Calculated properties

[LAK + Boltzmann transport with a constant mean free path] Cu4Zr3Si6 (space group I4/mmm, No. 139), after r2SCAN structural relaxation (remark: not checked against measurements): transverse orbital magnetoresistance Δρ/ρ (averaged over three axes, with field times mean free path at 100 T nm) = 3.6 %, transverse orbital magnetoresistance Δρ/ρ (averaged over three axes, with field times mean free path at 1000 T nm) = 83 %, longitudinal orbital magnetoresistance Δρ/ρ (averaged over three axes, with field times mean free path at 100 T nm) = 1.7 %, longitudinal orbital magnetoresistance Δρ/ρ (averaged over three axes, with field times mean free path at 1000 T nm) = 22 %
[PBEsol + dilute-defect thermodynamics] AlPd (space group P2_13, No. 198), Pd-rich by 0.2 at.% (remark: the same calculation in r2SCAN missed its lab check on diffusion in compounds): effective activation energy at 300 °C of diffusion by the Pd interstitial, formation plus migration = 3.39 eV
[PBEsol + Boltzmann transport with a constant mean free path] OsW2B2 (space group Pnnm, No. 58), r²SCAN geometry, c < a < b setting (remark: not checked against measurements): transverse orbital magnetoresistance Δρ/ρ (averaged over three axes, with field times mean free path at 100 T nm) = 3.8 %, transverse orbital magnetoresistance Δρ/ρ (averaged over three axes, with field times mean free path at 1000 T nm) = 73 %, longitudinal orbital magnetoresistance Δρ/ρ (averaged over three axes, with field times mean free path at 100 T nm) = 2.2 %, longitudinal orbital magnetoresistance Δρ/ρ (averaged over three axes, with field times mean free path at 1000 T nm) = 31 %
[ωB97M-V//ωB97X-D3(BJ)] the gas-phase dissociative ionization e⁻ + TiCpBr → TiBr⁺ + Cp + 2 e⁻ (remark: not checked against measurements; unsure, as CCSD(T) disagrees): thermochemical threshold energy at 0 K = 11.52 eV
[r²SCAN] O_i in a-In-Zn-O (In:Zn = 1:1), site giving a peroxo group in the 0 state, bound through one O to two In at 2.16 and 2.16 Å and through the other to Zn at 2.01 Å and In at 2.23 Å (remark: a learned potential made the glass; not checked against measurements, and a related check on crystals missed; a single hole may be bound too weakly; one site in one model): transition level below conduction band (0/-1) = 0.24 eV, transition level below conduction band (-1/-2) = 0.54 eV, transition level above valence band (0/-1) = 0.76 eV, transition level above valence band (-1/-2) = 0.46 eV
[rev-vdW-DF2 with HSE06 band edges] Si2ON2 (space group Cmc21), F on N's site, with the pure elements as reservoirs (remark: not checked against measurements): formation energy with Fermi level in mid gap = 1.36 eV, most stable charge with Fermi level in mid gap = 0.00 e
[r²SCAN] tetragonal (P42/nmc) ZrO2, clamped to the polar phase's (111) plane at -2% biaxial strain, in its own lowest orientation (remark: not checked against measurements): shortest edge of the pseudocubic cell = 5.079 Å, middle edge of the pseudocubic cell = 5.082 Å, longest edge of the pseudocubic cell = 5.251 Å
[r²SCAN] Zr-doped wurtzite GaN with Zr on 6.25% of cation sites and charge-compensating vacancies on 2.08% of cation sites, fully relaxed, single Ga44Zr3N48 SQS (remark: not checked against measurements): static permittivity perpendicular to c (at fixed strain) = 10.23, static permittivity along c (at fixed strain) = 11.65
[r²SCAN on r²SCAN+rVV10 geometries] freestanding (110)-oriented cubic Fm-3m HfO2 thin film with a thickness of 8 cation layers, 3 H2O adsorbed on each surface per 36 Å² cell (remark: not checked against measurements; the film left that phase as it relaxed, and what it became depends on the search; some molecules are loosely bound and turn easily; sensitive to the arrangement of H): magnitude of the difference between its faces' vacuum levels = 1.43 eV
[r²SCAN] reduced-density amorphous InGaZnO4 (ρ = 5.53 g cm⁻³), O atom (bonded to 1 In, 1 Ga and 1 Zn; 3.20 Å from the defect) at interstitial H (charge -1; as H on metal; nearest metals Zn at 1.7 Å, In at 1.9 Å, Zn at 2.9 Å, In at 2.9 Å and In at 3.4 Å) (remark: not checked against measurements; a learned potential made the glass; usually not the lowest form at this charge; without the cell's charged background, about 0.2 eV higher per unit of positive charge; with the core hole its sign may differ): initial-state O 1s binding-energy shift (relative to its element's mean in the defect-free film) = -0.13 eV, initial-state O 1s binding-energy shift (relative to the same atom without the defect) = -0.11 eV
[rev-vdW-DF2//r²SCAN+rVV10] RuAl(110) surface carrying 8.0 adsorbed bromine atoms per nm², with no adsorbates beforehand, removal of one surface atom as Ru(g), lateral cell area of 1.00 nm² (remark: not checked against measurements; an upper bound; r2SCAN+rVV10's magnetism here may be an artefact): removal energy (at the easiest site found, with any ligands taken from the surface) = 7.21 eV
[HSE] amorphous indium zinc oxide with In:Zn = 1:3 (remark: a learned potential made the glass; not checked against measurements): mean electron effective mass = 0.234 m_e
[transition-state theory on rev-vdW-DF2//r²SCAN+rVV10] amorphous SiO2 surface with an OH density of 4.1 nm⁻², reaction O-H* + RuO4 → O-RuO3(OH)* at a full inhibitor layer of methanesulfonic acid (bound by MeSO3H + OH* → CH3SO3* + H2O; 3.4 per nm²), less one molecule per cell,, 1.45 nm² surface unit cell, gas-phase pressure of 10 Pa (remark: not checked against measurements; one patch of a glass that a learned potential made; the product can fall back, so it assumes a further step that takes 1 s; the slab has a lower form; with estimated vibrations): log10 of the net rate per site in s⁻¹, ignoring competing reactions (150 °C) = -22.0, log10 of the net rate per site in s⁻¹, ignoring competing reactions (250 °C) = -20.1, log10 of the net rate per site in s⁻¹, ignoring competing reactions (350 °C) = -18.8
[RPBE] Sc-site Cl at the [001] symmetric tilt Σ5 (310) boundary in the L1₂ intermetallic Al3Sc, one impurity atom per 1.06 nm² (remark: not checked against measurements): Rice-Wang change in the work of separation per solute atom (negative if embrittling) (solute left where the cleavage finds it) = -2.74 eV
[r²SCAN+rVV10 on rescaled rev-vdW-DF2 geometries] Br in place of one Cu atom 3.7 Å below the Cu(110) surface (remark: the same calculation in rev-vdW-DF2 missed its lab check on pure metals): substitution energy (Br taken from gaseous HBr minus ½ H2, Cu returned to solid Cu) = 2.58 eV
[ωB97M-V//ωB97X-D3(BJ)] gas-phase dissociation furan⁺ → C4H3O (SMILES [c]1ccoc1) + H⁺ (remark: not checked against measurements): dissociation energy at 0 K = 9.92 eV
[HSE06 on r²SCAN+rVV10 geometries] polar o-ZrO2 with 3.12% of the cations replaced by Mn and 1.56% of the O sites left vacant as compensation, no applied stress, one quasirandom Zr31MnO63 supercell, single-domain homogeneous reversal, Pbcm-mediated, O crossing from one side of the cation planes to the other: theoretical band gap (at the transition state) = 3.56 eV
[r²SCAN-D4/SMD//B3LYP-D4] aqueous cleavage of the Ti-N bond of Ti(OH)3-NHTi(OH)3 (a cluster model of the oxidised surface of a nitride of Ti) by two HF, explicit solvation by 3 extra waters, 1 molar etchant in preassociated form, bond from metal to entering group formed first (remark: this method missed its lab check; rough, as its top isn't a saddle; the metal has fewer neighbors than in many solids, so may react far more easily than its film; the metal may hold too few waters; ωB97M-V's barriers on metals are below measured ones; forms with a further bridge, which can be much lower, were left out): Gibbs energy barrier at 25 °C (largest rise from the reactants or any minimum reached first) = 37.2 kJ/mol, log10 of the Eyring rate per bond in s⁻¹ (25 °C, 1 mol/L of preassociated etchant) = 6.3
[BEEF-vdW on rescaled rev-vdW-DF2 geometries] O substituting for one Ir atom at a depth of 4.4 Å in Ir(111), O moves off-site on relaxation (remark: the same calculation in rev-vdW-DF2 missed its lab check on pure metals): substitution energy (O taken from gaseous H2O minus H2, Ir returned to solid Ir) = 4.24 eV
[DFT-LDA] wurtzite GaN with Zn on 8.33% of the cation sites and Hf on 8.33% of the cation sites, (0001) film at 0% biaxial strain, one quasi-random Ga40Zn4Hf4N48 cell, single domain (remark: the same calculation in r2SCAN+rVV10 missed its lab check): piezoelectric constant d33,f of a clamped film (along its normal) = 3.61 pm/V
[LC-ωPBE-D3(BJ)/SMD//B3LYP-D4] aqueous-phase hydrolysis of the Si–O linkage in Si(CH3)(OH)2-OSi(OH)3, a cluster mimicking a low-dielectric-constant organosilicate, with the assistance of H3PO4, adduct-free direct pathway, 1 M etchant, 3 added explicit waters (remark: this method missed its lab check): Gibbs energy barrier at 25 °C (largest rise from the reactants or any minimum reached first) = 84.2 kJ/mol, log10 of the Eyring rate per bond in s⁻¹ (25 °C, 1 mol/L of etchant) = -2.0
[HSE06 (partly with r²SCAN force constants) + T-matrix and Boltzmann transport] silicon-I, boron at an interstitial site, +1 charge state, 1 × 10²⁰ defects per cm³, excluding phonon scattering by free carriers (remark: the same calculation in r2SCAN missed its lab check on dopants that give free carriers; from a small supercell, whose images affect the defect strongly): mean phonon-defect scattering rate from the force-constant change alone (1 THz) = 0.013 ns⁻¹, mean phonon-defect scattering rate from the force-constant change alone (1.5 THz) = 0.086 ns⁻¹, mean phonon-defect scattering rate from the force-constant change alone (2 THz) = 0.35 ns⁻¹, mean phonon-defect scattering rate from the force-constant change alone (3 THz) = 4.3 ns⁻¹, mean phonon-defect scattering rate from the force-constant change alone (4 THz) = 44 ns⁻¹, mean phonon-defect scattering rate from the force-constant change alone (6 THz) = 140 ns⁻¹
[r²SCAN+rVV10//rev-vdW-DF2] Sc(N(CH3)2)3 adsorbed on Sc/Si-terminated ScSi(010) (axes c < a < b) (remark: the same calculation in rev-vdW-DF2 missed its lab check on binding energies; the program warned about an electronic state): harmonic free energy of adsorption at 10 Pa (200 °C) = -2.53 eV, harmonic free energy of adsorption at 10 Pa (300 °C) = -2.21 eV, harmonic free energy of adsorption at 10 Pa (400 °C) = -1.90 eV
[r²SCAN+rVV10//rev-vdW-DF2] further Cl atom added to Mo(321) with an existing Cl coverage of 7.2 atoms nm⁻², simulation cell of 1.11 nm² in the surface plane (remark: the same calculation in rev-vdW-DF2 missed its lab check on clean surfaces): adsorption energy (negative if bound) = -4.10 eV, change in adsorption energy from the clean surface (positive if weaker) = 0.80 eV
[r²SCAN+rVV10] single Pd atom on suspended graphene with one C vacancy and N substituted at all 3 rim sites (remark: not checked against measurements): barrier to pass through the sheet from where it lands = 2.87 eV
[PBEsol on r²SCAN+rVV10 geometries] shorted capacitor of polar (Pca21) Hf0.5Zr0.5O2 (001) on Ti-ended TiN(111) and under W(110), 8 cation planes thick, ordered alloy, rock-salt TiN and bcc W strained to fit the film, abrupt single-domain model, polarization counted from cubic fluorite, polarized toward the top interface (remark: not checked against measurements): out-of-plane electric field in the film (negative if it opposes the polarization) = 3.9 MV/cm
[r²SCAN] a-InGaO (In:Ga = 1:1), O atom (bonded to 3 In and 1 Ga; 2.92 Å from the defect) at an O vacancy holding two H (charge 0; as two H on metals; the missing O was bonded to 1 In and 2 Ga; nearest metals Ga at 1.9 Å, Ga at 2.0 Å, In at 2.2 Å, In at 3.2 Å and Ga at 3.2 Å) (remark: not checked against measurements; a learned potential made the glass; with the core hole its sign may differ): initial-state O 1s binding-energy shift (relative to its element's mean in the defect-free film) = -0.39 eV, initial-state O 1s binding-energy shift (relative to the same atom without the defect) = -0.07 eV
[ωB97M-V//ωB97X-D3(BJ)] gas-phase protolysis ScCp3 + HI → ScCp2I + CpH (remark: this method missed its lab check on transition metals' reaction enthalpies): reaction enthalpy at 298 K = -93.5 kJ/mol, Gibbs energy of reaction at 100 °C and 1 bar = -113.4 kJ/mol, Gibbs energy of reaction at 200 °C and 1 bar = -118.1 kJ/mol, Gibbs energy of reaction at 300 °C and 1 bar = -122.5 kJ/mol, Gibbs energy of reaction at 400 °C and 1 bar = -126.6 kJ/mol
[GGA-PBEsol] hydroxylated α-Al2O3(0001), with 15.3 bridging OH per nm², band of the O-C stretch of CH3 bonded to O (mixed with the rock of CH3 bonded to O; the higher in wavenumber of 2 such; one mode per cell) at the reacting site after the step O-H* + Hf(OMe)4 → O-Hf(OMe)3* + MeOH, 1.4 nm² cell (remark: such values missed their lab check in r2SCAN+rVV10; the product may have lower forms): harmonic wavenumber = 1190 cm-1
[r²SCAN ΔSCF on r²SCAN+rVV10 geometries] bare CoSi2(111), ending in a Si-Co-Si trilayer, surface Si atom (bonded to Co, and to F and N of the adsorbate; 0.6 Å above the adsorbate-free surface's top heavy atom) beside reacted NF3 (split into N (on Co and Si) and 3 × F (on Si)), coverage 0.91 per nm² (remark: its lab check passed, but had no case like this; other products may be lower): core-level Si 2p3/2 binding energy (from the Fermi level, calibrated to one measured line) = 100.38 eV, core-level Si 2p3/2 binding-energy shift (relative to the substrate's own line) = 0.99 eV, initial-state part of the Si 2p3/2 shift (relative to the substrate's own line) = 0.50 eV, final-state (screening) part of the Si 2p3/2 shift (relative to the substrate's own line) = 0.49 eV
[transition-state theory on r²SCAN+rVV10] amorphous Si3N4 with 4.3 NH2 and 4.3 NH per nm², RuO4 adsorbed on a full inhibitor layer of butylamine (bound by BuNH2 → C4H11N*; 1.7 per nm²), 1.16 nm² cell (remark: not checked against measurements; one patch of a glass that a learned potential made; the adsorbed precursor is ionized, so this holds only at about one per cell; the slab has a lower form; with estimated vibrations): Arrhenius activation energy of molecular desorption (250 °C) = 1.15 eV, log10 of the prefactor of molecular desorption in s⁻¹ (250 °C) = 15.4, log10 of the rate constant of molecular desorption in s⁻¹ (150 °C) = 1.7, log10 of the rate constant of molecular desorption in s⁻¹ (250 °C) = 4.3, log10 of the rate constant of molecular desorption in s⁻¹ (350 °C) = 6.1
[r²SCAN+rVV10] magnesium and niobium co-doped GaN, rocksalt phase, at 25% and 12.5% of the cation sites, respectively, fully relaxed, single Ga30Mg12Nb6N48 SQS: effective coordination number of Ga = 5.7, mean bond length of Ga = 2.110 Å, effective coordination number of Nb = 5.4, mean bond length of Nb = 2.078 Å, effective coordination number of Mg = 5.9, mean bond length of Mg = 2.189 Å